DFT results

compound, symmetry, system, method, remark, result
B3AlN3As, "Cm, No. 8", -, MACE-MPA-0 (machine-learned potential), -, cell volume per atom 9.1 Å3/atom
K2ZrBr5I, "I4mm, No. 107", -, HSE06 hybrid DFT, -, calculated density 3.398 g/cc; mean NN distance 2.846 Å; unit-cell parameter a 7.623 Å; unit-cell edge length c 11.70 Å; average of the 12 shortest interatomic distances from the K site 3.958 Å
ScAs3S6, "R3m, No. 160", -, rVV10, -, m_h* (harmonic average over directions) 0.835 m_0
CaScZn4, "Pmmm, No. 47", -, vdW-DF2, without LO-TO splitting, highest optical phonon frequency at Γ 209 cm⁻¹
Sr2CuO2Cl, "R-3m, No. 166", -, PET-MAD-S 1.6+D3(BJ) (machine-learned potential), -, elastic stiffness coefficient c44 18.37 GPa; Poisson's ratio from the Hill-averaged bulk and shear moduli 0.340; longitudinal sound speed in the polycrystalline material 4.584 km/s; v_t (polycrystal) 2.259 km/s; Debye temperature from elastic constants 273.4 K
V2PdAsS4, P-3m1, -, GGA-PBEsol, -, cell volume per atom 16.0 Å3/atom
InGa2Al3P6, "P-4m2, No. 115", external pressure of 0.5 GPa, GGA-PBEsol, -, "lowest q = 0 optical phonon frequency ν_opt (minus sign if imaginary) 59.38 cm⁻¹; κ_l,avg (300 K) 28.47 W/(m K); κ_L perpendicular to c at room temperature 33.48 W/(m K); κ_L,c(300 K) 18.45 W/(m K); average lattice thermal conductivity of the isotopically pure crystal at room temperature 28.81 W/(m K)"
TaNbAsP, "Pc, No. 7", -, SevenNet-l3i5 (machine-learned potential), -, lowest q = 0 optical phonon frequency ν_opt (minus sign if imaginary) 94.52 cm⁻¹
Zr6Cr3NiIr2, "Cmmm, No. 65", -, SevenNet-0 (machine-learned potential), without LO-TO splitting, highest optical phonon frequency at Γ 239 cm⁻¹
RhCu2, "Fd-3m, No. 227", -, optPBE-vdW, -, magnetic moment 0.18 μB per atom
ScZr3, "P4/mmm, No. 123", -, r2SCAN meta-GGA, doubtful, room-temperature resistivity 105.7 μΩ·cm
GeSiC2, "R3m, No. 160", -, GFN1-xTB (tight binding), -, calculated band-gap energy 0.72 eV